Computed values

| Formula | System | Theory | Remark | Log10 of the uptake rate on W(110) over that on SiO2 (250 °C) |
|---|---|---|---|---|
| bare tungsten(110) versus amorphous SiO2, OH coverage 4.1 nm⁻² | initial uptake of WCl5 after the inhibitor (dimethylamino)trimethylsilane (100 Pa; a layer with a one-molecule gap in each cell wherever it stays), under 10 Pa of precursor | transition-state theory on rev-vdW-DF2//r²SCAN+rVV10 (no better than guessing on published processes) | this method missed its lab check on sticking probabilities; first steps on ideal surfaces, not a film's selectivity; one patch of a glass that a learned potential made; the slab has a lower form; this approach missed its lab check on selectivity; uptake on W(110) may be too high | 5.6 |